DFT results

## C2H2 on the bare TiN(100) surface, molecular adsorption, coverage 0.86 nm⁻²
RPBE results
shortest C_ads–Ti_surf bond distance: 2.19 Å